First-principles data

Crystal; Symmetry; Theory; Result; expt.
Ru3Ti; Pm-3m; r2SCAN; "calculated density 10.41 g/cm3; E_hull (compound itself excluded from the hull) 215 meV atom⁻¹; atomization energy per atom 6.10 eV atom⁻¹; N(EF) 1.05 per eV per atom"; -
Ca15GeSi16N32; P1; r²SCAN+rVV10; "calculated density 3.33 g/cm3; E_hull (compound itself excluded from the hull) 31 meV atom⁻¹; atomization energy per atom 5.63 eV atom⁻¹"; -
La2Se2S; Pnma; r²SCAN+rVV10; "calculated density 5.74 g/cm3; E_hull (compound itself excluded from the hull) 28 meV atom⁻¹; atomization energy per atom 5.78 eV atom⁻¹"; -
Ac2Th; I4/mmm; r²SCAN+rVV10; "calculated density 9.63 g/cm3; E_hull (compound itself excluded from the hull) 98 meV atom⁻¹; atomization energy per atom 4.59 eV atom⁻¹; N(EF) 1.11 per eV per atom"; -
BaLiB3O6; C2221; r2SCAN; "calculated density 2.90 g/cm3; E_hull (compound itself excluded from the hull) 113 meV atom⁻¹; atomization energy per atom 6.25 eV atom⁻¹"; -
Ta4Zr3Sc4C8; C2/m; r2SCAN; "calculated density 7.38 g/cm3; E_hull (compound itself excluded from the hull) 93 meV atom⁻¹; atomization energy per atom 7.35 eV atom⁻¹; N(EF) 0.40 per eV per atom"; -
CuHf3S6; P31m; r2SCAN; "calculated density 6.34 g/cm3; E_hull (compound itself excluded from the hull) 61 meV atom⁻¹; atomization energy per atom 5.63 eV atom⁻¹; N(EF) 0.35 per eV per atom"; -
GaNi2Ge3; Pn-3m; r2SCAN; "calculated density 7.45 g/cm3; E_hull (compound itself excluded from the hull) 41 meV atom⁻¹; atomization energy per atom 4.16 eV atom⁻¹; N(EF) 0.38 per eV per atom"; -
chalcopyrite-type ZnGeP2; -; r2SCAN; "calculated density 4.17 g/cm3; E_hull (compound itself excluded from the hull) -42 meV atom⁻¹; atomization energy per atom 3.32 eV atom⁻¹"; density = 4.17 g/cm³ (chalcopyrite)
SrCaSc2Sb2S2; I4/mmm; r2SCAN; "calculated density 4.21 g/cm3; E_hull (compound itself excluded from the hull) 171 meV atom⁻¹; atomization energy per atom 4.49 eV atom⁻¹; N(EF) 0.02 per eV per atom"; -
NbNi; R-3m; r2SCAN; "calculated density 8.98 g/cm3; E_hull (compound itself excluded from the hull) 11 meV atom⁻¹; atomization energy per atom 5.75 eV atom⁻¹; N(EF) 0.88 per eV per atom"; -
Zr6In3N4; P63/mmc; r2SCAN; "calculated density 7.42 g/cm3; E_hull (compound itself excluded from the hull) 69 meV atom⁻¹; atomization energy per atom 5.96 eV atom⁻¹; N(EF) 0.56 per eV per atom"; -
Zr21Lu6C26; R-3m; r2SCAN; "calculated density 7.54 g/cm3; E_hull (compound itself excluded from the hull) 55 meV atom⁻¹; atomization energy per atom 7.32 eV atom⁻¹; N(EF) 0.25 per eV per atom"; -
Zr2Fe; I4/mcm; r2SCAN; "calculated density 6.94 g/cm3; E_hull (compound itself excluded from the hull) 113 meV atom⁻¹; atomization energy per atom 5.33 eV atom⁻¹; N(EF) 1.25 per eV per atom"; -
La4N3F; R-3m; r2SCAN; "calculated density 6.95 g/cm3; E_hull (compound itself excluded from the hull) 32 meV atom⁻¹; atomization energy per atom 5.80 eV atom⁻¹; N(EF) 0.32 per eV per atom"; -
Li2SiS3; Cmc21; r²SCAN+rVV10; "calculated density 1.98 g/cm3; E_hull (compound itself excluded from the hull) -14 meV atom⁻¹; atomization energy per atom 4.09 eV atom⁻¹"; density = 1.97 g/cm³ (equilibrium orthorhombic, calculated from lattice parameters)
HgK2O2; I4/mmm; r2SCAN; "calculated density 4.87 g/cm3; E_hull (compound itself excluded from the hull) -224 meV atom⁻¹; atomization energy per atom 2.77 eV atom⁻¹"; -
Na2Pd3Pt3GeSi3; Cmmm; r2SCAN; "calculated density 9.12 g/cm3; E_hull (compound itself excluded from the hull) -9 meV atom⁻¹; atomization energy per atom 4.77 eV atom⁻¹; N(EF) 0.26 per eV per atom"; -
SnSrN2; R-3m; r²SCAN+rVV10; "calculated density 6.80 g/cm3; E_hull (compound itself excluded from the hull) 61 meV atom⁻¹; atomization energy per atom 4.26 eV atom⁻¹"; -
AlRuFeTa; F-43m; r2SCAN; "calculated density 11.09 g/cm3; E_hull (compound itself excluded from the hull) 31 meV atom⁻¹; atomization energy per atom 6.16 eV atom⁻¹"; -
Ta4CN3H3; P-6m2; r2SCAN; "calculated density 13.62 g/cm3; atomization energy per atom 6.07 eV atom⁻¹; N(EF) 0.20 per eV per atom"; -
Er5Rh2Te2; Cmce; r²SCAN+rVV10; "calculated density 9.60 g/cm3; E_hull (compound itself excluded from the hull) 5 meV atom⁻¹; N(EF) 0.51 per eV per atom"; -
InTeO5H; P-1; r2SCAN; "calculated density 4.56 g/cm3; E_hull (compound itself excluded from the hull) 147 meV atom⁻¹; atomization energy per atom 3.83 eV atom⁻¹"; -
PtBa; P63/mmc; r²SCAN+rVV10; "calculated density 9.24 g/cm3; E_hull (compound itself excluded from the hull) -31 meV atom⁻¹; atomization energy per atom 5.03 eV atom⁻¹; N(EF) 0.24 per eV per atom"; -
SnCd3; Pmmn; r2SCAN; "calculated density 7.80 g/cm3; E_hull (compound itself excluded from the hull) 105 meV atom⁻¹; atomization energy per atom 1.51 eV atom⁻¹; N(EF) 0.35 per eV per atom"; -
Sc6CrO12; R-3; r2SCAN; "calculated density 4.10 g/cm3; E_hull (compound itself excluded from the hull) 89 meV atom⁻¹; atomization energy per atom 6.58 eV atom⁻¹"; -
Co2Tb3Ge3; Cmcm; r2SCAN; "calculated density 8.79 g/cm3; E_hull (compound itself excluded from the hull) 11 meV atom⁻¹; N(EF) 0.32 per eV per atom"; -
Tl9GaTi3O12; P21; r2SCAN; "calculated density 7.46 g/cm3; E_hull (compound itself excluded from the hull) 27 meV atom⁻¹; atomization energy per atom 4.59 eV atom⁻¹"; -
RuGe2; C2/m; r2SCAN; "calculated density 8.75 g/cm3; E_hull (compound itself excluded from the hull) 46 meV atom⁻¹; atomization energy per atom 4.90 eV atom⁻¹"; -
MgPdBi; P63/mmc; r²SCAN+rVV10; "calculated density 9.06 g/cm3; E_hull (compound itself excluded from the hull) 221 meV atom⁻¹; atomization energy per atom 3.20 eV atom⁻¹; N(EF) 0.37 per eV per atom"; -
Ti8RhGa7O28; P1; HSE06; calculated density 4.21 g/cm3; -
Al2Ru2CaSrB; I4mm; r2SCAN; "calculated density 4.53 g/cm3; E_hull (compound itself excluded from the hull) 42 meV atom⁻¹; atomization energy per atom 4.73 eV atom⁻¹; N(EF) 0.41 per eV per atom"; -